* α-germanium, C interstitial defect (C(i)), at the measured lattice, charge +1, spin 1/2, about C2v symmetry, nucleus: Ge with 4 Ge at 2.43 to 2.45 Å, 3.44 Å from the atom with the most spin, mean of 4 alike: DD-PBE0 on HSE06 geometries (remark: the isotropic part lacks core polarization) isotropic ⁷³Ge hyperfine coupling a -11.7 MHz, axial ⁷³Ge hyperfine coupling b (A∥ = a + 2b) -1.64 MHz
* Al5Mo (#167), pair made of a Mo-site vacancy and an O interstitial defect (V(Mo)–O(i)): r2SCAN relaxation volume (192-site supercell) 8.8 Å³, distance from the defect atom to the nearest Al atom 1.81 Å, distance from the O defect atom to the center of the vacant site 2.38 Å